DFT results

| Compound | Space group | Case | Theory | Remark | Result |
|---|---|---|---|---|---|
| Al2Ni | - | film, in (100) orientation,, approximately 8 Å in thickness, {100}-oriented in the parent tetragonal frame, silicon in place of the outermost aluminum | HSE06 | doubtful | density of states within about 0.2 eV of the Fermi level 0.196 states/eV per atom |
| Al4IrNi2Pt (100) | I4mm, No. 107 | thickness t = 10.1 Å | r2SCAN | - | density of states within about 0.2 eV of the Fermi level 0.376 states/eV per atom |
| fluorite-type FeSi2 (110) | - | thickness t = 3.8 Å | PBEsol | - | density of states within about 0.2 eV of the Fermi level 0.510 states/eV per atom |
| ordered Zr0.25Ti0.75N (100) | I4/mmm, No. 139 | thickness t = 10.8 Å | r2SCAN+rVV10 | - | density of states within about 0.2 eV of the Fermi level 0.408 states/eV per atom |
| V7W6 (10-11) | R-3m, No. 166 | thickness t = 4.2 Å | PBEsol | - | density of states within about 0.2 eV of the Fermi level 1.589 states/eV per atom |
| ordered PdIn0.5Al0.5 (110) | P4/mmm, No. 123 | thickness t = 4.3 Å | r2SCAN+SOC | doubtful | density of states within about 0.2 eV of the Fermi level 0.526 states/eV per atom |
| orthorhombic perovskite CaO3Ru (001) | - | thickness t = 7.9 Å | PBEsol | doubtful | density of states within about 0.2 eV of the Fermi level 0.541 states/eV per atom; spin polarisation near the Fermi level -17.88 % |
| BaPtAuBi2 | P21/m | (010) surface, 9.8 Å film | HSE06 | - | density of states within about 0.2 eV of the Fermi level 0.335 states/eV per atom |
| AlNiYb (10-10) | P-62m, No. 189 | thickness t = 5.7 Å | HSE06 | doubtful | density of states within about 0.2 eV of the Fermi level 0.371 states/eV per atom |
| AuMoV2 (110) | P4/mmm, No. 123 | thickness t = 8.8 Å | vdW-DF3-opt1 | - | density of states within about 0.2 eV of the Fermi level 1.156 states/eV per atom |
| MoNi2Zn | - | film, in (110) orientation,, ≈7 Å thick, Mo → Cr substitution at the outermost Mo sites | BEEF-vdW | - | density of states within about 0.2 eV of the Fermi level 0.768 states/eV per atom; spin polarisation near the Fermi level 20.73 %; largest spin moment on one atom 2.870 μB |
| CuLa2Mg4Pt | Amm2, No. 38 | - | optB86b-vdW | - | density of states within about 0.2 eV of the Fermi level 0.577 states/eV per atom |
| Sc6SnZn5 | - | film, in (010) orientation,, ≈7-Å-thick layer, film plane {110} in the underlying cubic frame, outermost Sc exchanged for Lu | HISS+SOC | - | density of states within about 0.2 eV of the Fermi level 0.515 states/eV per atom |
| Bi2La3Se | - | film, in (10-10) orientation,, ca. 12 Å thick, in the ordered crystal's own setting, outermost Bi sites occupied by Mo | optPBE-vdW | - | density of states within about 0.2 eV of the Fermi level 0.797 states/eV per atom; spin polarisation near the Fermi level -13.90 %; largest spin moment on one atom 0.657 μB |
| Mo4W5 | C2/m, No. 12 | - | r2SCAN | - | density of states within about 0.2 eV of the Fermi level 0.457 states/eV per atom |
| AlPt8 | I4/mmm, No. 139 | - | HSEsol | - | density of states within about 0.2 eV of the Fermi level 0.688 states/eV per atom |
| BaMgAg | P4/nmm | (100) surface, 9.4 Å film | r2SCAN+SOC | doubtful | density of states within about 0.2 eV of the Fermi level 0.617 states/eV per atom |
| MgGa5 | C2/m | - | PBEsol | - | density of states within about 0.2 eV of the Fermi level 0.351 states/eV per atom; shear modulus (Hill average) 8.02 GPa; Young's modulus (Hill average) 23.01 GPa; Poisson's ratio (Hill average) 0.434; longitudinal speed of sound in a polycrystal 3.439 km/s; transverse speed of sound in a polycrystal 1.178 km/s |
| Ga3Mg2Ni | - | film, in (010) orientation,, ca. 8 Å thick, in the ordered crystal's own setting, outermost Mg sites occupied by In | vdW-DF2 | - | density of states within about 0.2 eV of the Fermi level 0.383 states/eV per atom |
| Ag2AlPd2 (110) | I4/mmm, No. 139 | thickness t = 6.1 Å | HSE06 | doubtful | density of states within about 0.2 eV of the Fermi level 0.209 states/eV per atom |
| Ba5Ag | P4/mmm | - | PBEsol | - | density of states within about 0.2 eV of the Fermi level 1.458 states/eV per atom; shear modulus (Hill average) 5.03 GPa; Young's modulus (Hill average) 13.14 GPa; elastic constant C11 29.17 GPa; elastic constant C12 2.06 GPa; elastic constant C13 6.27 GPa |
| AlIr8 | I4/mmm, No. 139 | - | r2SCAN | - | density of states within about 0.2 eV of the Fermi level 1.020 states/eV per atom |
| Y3RhNi | P21/m | (010) surface, 7.9 Å film | PBEsol | - | density of states within about 0.2 eV of the Fermi level 0.879 states/eV per atom |
| Sc3Te4 | C2/m | (110) surface, 3.9 Å film | PBEsol | - | density of states within about 0.2 eV of the Fermi level 0.965 states/eV per atom |
| θ-Al2Cu (101) | I4/mcm, No. 140 | thickness t = 5.6 Å | LDA | - | density of states within about 0.2 eV of the Fermi level 0.405 states/eV per atom |
| CoCu8 (001) | I4/mmm, No. 139 | thickness t = 5.3 Å | r2SCAN | doubtful | density of states within about 0.2 eV of the Fermi level 0.455 states/eV per atom |
| Co5Pd | P4/mmm, No. 123 | - | AM05 | - | density of states within about 0.2 eV of the Fermi level 1.135 states/eV per atom; spin polarisation near the Fermi level -71.54 %; largest spin moment on one atom 1.692 μB |
| MgScZr2 (110) | P4mm, No. 99 | thickness t = 6.7 Å | r2SCAN | - | density of states within about 0.2 eV of the Fermi level 1.385 states/eV per atom |
| Pt2Pd5 | C2/m | - | PBEsol | - | density of states within about 0.2 eV of the Fermi level 1.941 states/eV per atom; shear modulus (Hill average) 61.11 GPa; Young's modulus (Hill average) 168.3 GPa; Poisson's ratio (Hill average) 0.377; longitudinal speed of sound in a polycrystal 4.559 km/s; transverse speed of sound in a polycrystal 2.023 km/s |
| AlB2-type B2Hf (11-20) | P6/mmm, No. 191 | thickness t = 10.9 Å | PBEsol | - | density of states within about 0.2 eV of the Fermi level 0.425 states/eV per atom |
| In2AsSb | P4/nmm | (101) surface, 8.5 Å film | PBEsol | - | density of states within about 0.2 eV of the Fermi level 0.420 states/eV per atom |
| C2OTi6 (001) | P4_2/mnm, No. 136 | thickness t = 13.7 Å | rMS-RPBEl | - | density of states within about 0.2 eV of the Fermi level 0.708 states/eV per atom |